Computed values

Within transition-state theory on rev-vdW-DF2//r²SCAN+rVV10, the reaction O-H* + Ru(cymene)(chd) → O-Ru(cymene)(chd·H)* (Ru(cymene)(chd) = (1,3-cyclohexadiene)(p-cymene)ruthenium) at a full inhibitor layer of bis(dimethylamino)dimethylsilane (bound by SiMe2(NMe2)2 + H* → SiC4H12N* + C2H7N; 2.1 per nm²) on amorphous SiO2 surface with an OH density of 4.1 nm⁻² (1.45 nm² cell, gas at 10 Pa) (remark: not checked against measurements; an unconfirmed saddle; one patch of a glass that a learned potential made; the product can fall back, so it assumes a further step that takes 1 s; the slab has a lower form; with estimated vibrations) is found to have a log10 of the site-normalized net reaction rate in s⁻¹ at 150 °C, with competing channels neglected of -29.2, a log10 of the site-normalized net reaction rate in s⁻¹ at 250 °C, with competing channels neglected of -26.7 and a log10 of the site-normalized net reaction rate in s⁻¹ at 350 °C, with competing channels neglected of -25.1.
Within transition-state theory on rev-vdW-DF2//r²SCAN+rVV10, the reaction [CHO2]* + HfCl4 → Cl* + [CHO2]HfCl3* at a full inhibitor layer of HCOOH (bound by HCOOH + OH* → CHO2* + H2O; 6.7 per nm²), less one molecule per cell, on amorphous HfO2 with 6.7 OH per nm² (1.19 nm² cell, gas at 10 Pa) (remark: not checked against measurements; from a constrained structure, not a true saddle; in the adsorbed product the ligand only bridges to the surface; one patch of a glass that a learned potential made; other bonds change too; the product can fall back, so it assumes a further step that takes 1 s; with estimated vibrations) is found to have a log10 of the site-normalized net reaction rate in s⁻¹ at 150 °C, with competing channels neglected of -1.9, a log10 of the site-normalized net reaction rate in s⁻¹ at 250 °C, with competing channels neglected of -4.1 and a log10 of the site-normalized net reaction rate in s⁻¹ at 350 °C, with competing channels neglected of -5.6.
The reaction C5H7O2* + H2O → Hacac + OH* at a full inhibitor layer of acetylacetone (enol) (bound by Hacac → C5H7O2* + ½ H2; 2.7 per nm²) on bare W(110) (1.48 nm² cell, gas at 10 Pa) was studied in transition-state theory on r²SCAN+rVV10 (remark: this method missed its lab check on layers' densities and losses; the loss may only thin the layer), where its log10 of the site-normalized net reaction rate in s⁻¹ at 150 °C, with competing channels neglected equals -20.7, its log10 of the site-normalized net reaction rate in s⁻¹ at 250 °C, with competing channels neglected equals -15.1, its log10 of the site-normalized net reaction rate in s⁻¹ at 350 °C, with competing channels neglected equals -11.3 and its log10 of the site-normalized net reaction rate in s⁻¹ at 450 °C, with competing channels neglected equals -8.5.
Within transition-state theory on optB88-vdW//r²SCAN+rVV10, the reaction Hf(NMe2)4 → Hf(NMe2)3* + NMe2* (opening one of the surface's Si-N bonds; Hf(NMe2)4 = tetrakis(dimethylamido)hafnium) on amorphous Si3N4 bearing 4.3 fluorine atoms and 4.3 NH groups per square nanometer (1.16 nm² cell, gas at 10 Pa) (remark: r2SCAN+rVV10 missed its lab check on sticking probabilities; crowded by its periodic images; its edge-sharing tetrahedra may be unusually reactive; one patch of a glass that a learned potential made; the product can fall back, so it assumes a further step that takes 1 s; the saddle may be that of another motion; the slab has a lower form) is found to have a log10 of the site-normalized net reaction rate in s⁻¹ at 150 °C, with competing channels neglected of 0.9, a log10 of the site-normalized net reaction rate in s⁻¹ at 250 °C, with competing channels neglected of -2.5, a log10 of the site-normalized net reaction rate in s⁻¹ at 350 °C, with competing channels neglected of -4.8 and a log10 of the site-normalized net reaction rate in s⁻¹ at 450 °C, with competing channels neglected of -6.5.
Within transition-state theory on optB88-vdW//r²SCAN+rVV10, the reaction MoO2Cl2 → MoO2Cl* + Cl* at a full inhibitor layer of pyrrole (bound by pyrrole → C4H4N* + ½ H2; 4.6 per nm²) on Mo (110), bare (1.54 nm² cell, gas at 10 Pa) (remark: not checked against measurements; from a constrained structure, not a true saddle; other bonds change too; the adsorbed precursor is ionized, so this holds only at about one per cell; the inhibitors move aside, over an unknown barrier; the product can fall back, so it assumes a further step that takes 1 s; the top may be a constrained point on the way into the layer; with estimated vibrations) is found to have a log10 of the site-normalized net reaction rate in s⁻¹ at 250 °C, with competing channels neglected of -2.7, a log10 of the site-normalized net reaction rate in s⁻¹ at 400 °C, with competing channels neglected of -5.3 and a log10 of the site-normalized net reaction rate in s⁻¹ at 550 °C, with competing channels neglected of -6.9.
The reaction Hf(MeCp)2Me(OMe) → Hf(MeCp)2(OMe)* + Me* (Hf(MeCp)2Me(OMe) = methoxo(methyl)bis(methylcyclopentadienyl)hafnium) at a full inhibitor layer of 3-hexyne (bound by hexyne → C6H9* + ½ H2; 3.2 per nm²), less one molecule per cell, on Ru (0001), bare (1.57 nm² cell, gas at 10 Pa) was studied in transition-state theory on optB88-vdW//r²SCAN+rVV10 (remark: not checked against measurements; a product has no bond to the surface, and might desorb; an unconfirmed saddle; the product can fall back, so it assumes a further step that takes 1 s; with estimated vibrations), where its log10 of the site-normalized net reaction rate in s⁻¹ at 150 °C, with competing channels neglected equals -17.7, its log10 of the site-normalized net reaction rate in s⁻¹ at 250 °C, with competing channels neglected equals -17.7 and its log10 of the site-normalized net reaction rate in s⁻¹ at 350 °C, with competing channels neglected equals -17.7.
The reaction Ru(tmm)(CO)3 → Ru(tmm)(CO)2* + CO (Ru(tmm)(CO)3 = tricarbonyl(trimethylenemethane)ruthenium) at a full inhibitor layer of butanethiol (bound by BuSH + OH* → C4H9S* + H2O; 2.7 per nm²), less one molecule per cell, on amorphous TiO2 with 4.1 OH per nm² (1.46 nm² cell, gas at 10 Pa) was studied in transition-state theory on optB88-vdW//r²SCAN+rVV10 (remark: not checked against measurements; from a constrained structure, not a true saddle; one patch of a glass that a learned potential made; with estimated vibrations), where its log10 of the site-normalized net reaction rate in s⁻¹ at 150 °C, with competing channels neglected equals -12.6, its log10 of the site-normalized net reaction rate in s⁻¹ at 250 °C, with competing channels neglected equals -10.3 and its log10 of the site-normalized net reaction rate in s⁻¹ at 350 °C, with competing channels neglected equals -8.8.
The reaction C6H13S* + H2 → HexSH + H* at a full inhibitor layer of hexanethiol (bound by HexSH + OH* → C6H13S* + H2O; 4.5 per nm²) on amorphous Al2O3 surface with an OH density of 7.2 nm⁻² (1.11 nm² cell, gas at 10 Pa) was studied in transition-state theory on r²SCAN+rVV10 (remark: this method missed its lab check on layers' densities and losses; an upper limit; one patch of a glass that a learned potential made; the slab has a lower form), where its log10 of the site-normalized net reaction rate in s⁻¹ at 150 °C, with competing channels neglected equals -17.5, its log10 of the site-normalized net reaction rate in s⁻¹ at 250 °C, with competing channels neglected equals -13.6, its log10 of the site-normalized net reaction rate in s⁻¹ at 350 °C, with competing channels neglected equals -10.9 and its log10 of the site-normalized net reaction rate in s⁻¹ at 450 °C, with competing channels neglected equals -9.0.
Within transition-state theory on rev-vdW-DF2//r²SCAN+rVV10, the reaction Si(nPr)Cl3 → Si(nPr)Cl2* + Cl* (Si(nPr)Cl3 = trichloro(propyl)silane) on clean (100) surface of TiN (1.16 nm² cell, gas at 10 Pa) (remark: this method missed its lab check on sticking probabilities; the product can fall back, so it assumes a further step that takes 1 s) is found to have a log10 of the site-normalized net reaction rate in s⁻¹ at 150 °C, with competing channels neglected of 2.2, a log10 of the site-normalized net reaction rate in s⁻¹ at 250 °C, with competing channels neglected of 1.7, a log10 of the site-normalized net reaction rate in s⁻¹ at 350 °C, with competing channels neglected of -0.5 and a log10 of the site-normalized net reaction rate in s⁻¹ at 450 °C, with competing channels neglected of -2.4.
Within transition-state theory on rev-vdW-DF2//r²SCAN+rVV10, the reaction SiMe2(nBu)(NMe2) → C8H20NSi* + H* (by C-H scission; SiMe2(nBu)(NMe2) = butyl(dimethylamino)dimethylsilane) on Cu (111), bare (1.48 nm² cell, gas at 10 Pa) (remark: this method missed its lab check on sticking probabilities; a lower path may exist; assumes that the H is carried off) is found to have a log10 of the site-normalized net reaction rate in s⁻¹ at 150 °C, with competing channels neglected of -5.8, a log10 of the site-normalized net reaction rate in s⁻¹ at 250 °C, with competing channels neglected of -5.3, a log10 of the site-normalized net reaction rate in s⁻¹ at 350 °C, with competing channels neglected of -5.0 and a log10 of the site-normalized net reaction rate in s⁻¹ at 450 °C, with competing channels neglected of -4.7.